DFT results

hexagonal ZrP [P63/mmc] by DFT-PBEsol → intrinsic resistivity at 300 K 24.7 μΩ cm
ZrNiBe4 [P-6m2] by DFT-r2SCAN → intrinsic resistivity at 300 K 22.6 μΩ cm